HISS gives interstitial H near the interface of SiO2 on relaxed Si0.25Ge0.75(001) (Si0.25Ge0.75 side of interface 1 at 8.6 Å, 1 Ge + 1 Si bonded (q = +1) and 1 Si bonded (q = -1)) (remark: one site in one model; the same calculation in HSE06 missed its lab check) a transition level above valence band of Si0.25Ge0.75 (+1/-1) of 0.55 eV.